Simulation summary

At the rVV10 level, Hf$_2$Se$_3$Te in P3m1 (-0.75% strain applied along the [1$\bar{1}$00] axis) (remark: without LO-TO splitting) shows a highest Γ-point phonon frequency of 210 cm-1.